Computed values

MgZn8 (space group I4/mmm); r²SCAN; electronic DOS in a window of about ±0.2 eV centered on the Fermi energy: 0.283 states/eV per atom